Simulation summary

monoclinic silver aluminum gallium sulfide Ag4AlGa3S8 (C2, No. 5) by hybrid DFT (HSE06) => mean bond length at the Ga site for 4-fold coordination 2.288 Å, mean bond length at the Al site for 4-fold coordination 2.262 Å
K3NbO2S2 (Fmm2) by DFT (r2SCAN) => bulk elastic modulus 16 GPa
(10-10) trigonal Nb-W compound NbW2 surface (P-3m1, No. 164), 7.8 Å thick film by DFT (LDA) => density of states within about 0.2 eV of the Fermi energy 0.979 states/eV per atom
triclinic Zr3Hf4C2N5 (P1, No. 1), neutral Hf-on-Zr antisite defect (site 2 of 3), 42-atom simulation cell, with respect to the elemental phases by hybrid DFT (HSE06) (remark: doubtful: it includes the strain energy of another functional's geometry) => ΔE_f 0.02 eV
Co3Pt4Cu (P4/mmm), (110) surface, 9.5 Å film by HISS => theoretical band gap E_g 0.00 eV
rhombohedral hafnium tungsten carbide HfW2C2 (R-3m, No. 166), neutral native W interstitial, calculated in a cell of 35 atoms by DFT (r2SCAN) => largest displacement magnitude among host-lattice atoms 0.386 Å
GaAlTeS (P3m1), Sb substituting for Te, 1 in 9 by BEEF-vdW (remark: doubtful: the moment doesn't fit the electron count, so bands are partly filled on this k-mesh) => net magnetic moment of the simulation cell (spin only) 0.555 Bohr magnetons, largest local spin magnetic moment μ_spin 0.071 Bohr magnetons
tetragonal Ru-Co-Cu compound RuCoCu2 (P4/mmm, No. 123) by PBEsol+DMFT => max. long-lived d moment (PM state) 1.153 Bohr magnetons, max. d-shell μ_inst 1.661 Bohr magnetons, effective mass enhancement 2.732
(010) orthorhombic Ca-Pt-Cd compound Ca2Pt2Cd surface (Immm, No. 71), 11.6 Å thick film by r2SCAN+SOC => work function φ 3.37 eV
monoclinic titanium tungsten oxide TiWO5 (Cm, No. 8) by PET-OMat-S (machine-learned potential) => bulk elastic modulus 157 GPa
K5AuBi2 (R-3m), neutral Au-on-Bi antisite, 32-atom cell by DFT (r2SCAN) => largest displacement magnitude among host-lattice atoms 0.213 Å
monoclinic rubidium calcium zinc sulfide Rb2CaZn2S4 (C2/m, No. 12) by DFT (PBEsol) => static ε_r 9.8
TiW3 (Immm), (010) surface, 4.4 Å film by DFT (LDA) (remark: doubtful: it includes the strain energy of another functional's geometry) => surface energy per unit area 3.19 J m-2
(100) orthorhombic GeSi5 surface (Pmn21, No. 31), H-capped slab of thickness 7.7 Å by MS0 => valence band maximum below the vacuum level 5.10 eV
tetragonal zinc antimonide ZnSb2 (P43212, No. 96) by hybrid DFT (HSE06) => formation enthalpy -0.11 eV atom⁻¹
(001) tetragonal magnesium zinc oxide MgZnO2 surface (I41/amd, No. 141), 6.4 Å thick film by DFT (r2SCAN) => average nearest-neighbor distance 2.098 Å, distance between the top and bottom atomic planes of the slab 4.360 Å, minimum interatomic distance 2.068 Å